Calculations on Me2S adsorbed on bare Cu(111) (coverage 1.14 per nm², intact) with r²SCAN+rVV10 yield a shortest S_ads–Cu_surf bond distance of 2.30 Å.